Simulation summary

When the reaction S-S + NH3 → S-NH2 + H-S of one molecule with one S-S bond in GeS2 in non-crystalline form (at one 2.05 Å bond picked for a low transition state and for a low product, with the attacked S bonded to 1 S and 1 Ge, and the leaving S to 1 S and 1 Ge at an angle of 104° to the bond, with the molecule beside it, before it reacts) is calculated with r2SCAN+rVV10 (remark: a learned potential made the glass; other bonds change too), the distance from the attacked S to the leaving S is 2.05 Å, the distance from the attacked S to the molecule's N is 3.41 Å, the distance from the molecule's N to the transferred H is 1.03 Å and the distance from the leaving S to the transferred H is 2.76 Å.